Calculated properties

When the (001) facet of Bi5Se8 (bismuth selenide) [F-43m] (11.9 Å thin film) is calculated with HSE06, the density of states within about 0.2 eV of the Fermi level is 0.352 states/eV per atom.
We ran r2SCAN on CdZnTe2 (cadmium zinc telluride) [P1] and found that its lattice constant a is 4.452 Å, its lattice constant b is 8.633 Å and its lattice constant c is 13.90 Å.
We ran MACE-MPA-0 (machine-learned potential) on neutral antisite Y on the W sublattice in YWN3 (yttrium tungsten nitride) [R3c] (40 atoms per supercell, pure elements as reference) and found that its defect formation energy is 1.8 eV.
When a (001) thin film of Pt6Cu5Sb (platinum copper antimonide) (roughly 12 angstroms thick, using the ordered phase's crystallographic axes, outermost copper atoms replaced by silver) is calculated with SOGGA, the work function is 5.0 eV.